DFT results

YTi2S4I [P4/mmm] | MACE-MPA-0 (machine-learned potential) (remark: doubtful: it relaxed to a cell whose proportions differ from the given one's by over 8%) | isotropic shear modulus μ (Hill approximation): 14.61 GPa | Hill-averaged Young's modulus: 40.39 GPa | c11: 82.35 GPa | c12: 61.67 GPa | c13: 33.42 GPa | c33: 95.14 GPa
ordered Mg0.5Zn0.5Al4HfN6 [Cm] | PET-OMAD-S (machine-learned potential) | isotropic shear modulus μ (Hill approximation): 86.77 GPa | Hill-averaged Young's modulus: 223.6 GPa | highest Gamma-point phonon wavenumber of the calculated cell: 800.8 cm^-1
GaAl5N6 [P31m] | SevenNet-l3i5 (machine-learned potential) | isotropic shear modulus μ (Hill approximation): 111.3 GPa | Hill-averaged Young's modulus: 279.7 GPa | c11: 352.0 GPa | c12: 132.3 GPa | c13: 100.3 GPa | c33: 358.2 GPa
AlGa3SbAs3 [R3m] | GFN1-xTB (tight binding) | isotropic shear modulus μ (Hill approximation): 23.47 GPa | Hill-averaged Young's modulus: 62.06 GPa | highest Gamma-point phonon wavenumber of the calculated cell: 320.0 cm^-1 | ΔE_mix vs. P-43m Al4SbAs3 and P-43m Ga4SbAs3: -22.94 meV/atom | Poisson's ratio (Voigt–Reuss–Hill average): 0.322 | Vickers hardness HV from an empirical formula: 3.544 GPa
PdNiGe [Pmn2_1] | PET-OMat-S (machine-learned potential) | isotropic shear modulus μ (Hill approximation): 23.31 GPa | Hill-averaged Young's modulus: 65.83 GPa
normal spinel zinc orthostannate | MACE-MPA-0 (machine-learned potential) | isotropic shear modulus μ (Hill approximation): 48.62 GPa | Hill-averaged Young's modulus: 131.8 GPa | c11: 189.6 GPa | c12: 134.1 GPa | c44: 70.81 GPa | Poisson's ratio (Voigt–Reuss–Hill average): 0.356
BaSrSnTiO6 [F-43m] | SevenNet-0+D3(BJ) (machine-learned potential) | isotropic shear modulus μ (Hill approximation): 93.58 GPa | Hill-averaged Young's modulus: 234.9 GPa | highest Gamma-point phonon wavenumber of the calculated cell: 783.1 cm^-1 | Poisson's ratio (Voigt–Reuss–Hill average): 0.255 | polycrystalline longitudinal sound velocity: 6.823 km s⁻¹ | shear sound speed (polycrystalline): 3.912 km s⁻¹
ordered LuAl0.5Ga0.5O3 [R3] | MACE-MPA-0 (machine-learned potential) | isotropic shear modulus μ (Hill approximation): 76.76 GPa | Hill-averaged Young's modulus: 196.7 GPa | highest Gamma-point phonon wavenumber of the calculated cell: 657.0 cm^-1 | ΔE_mix vs. R3c LuAlO3 and R3c LuGaO3: 7.687 meV/atom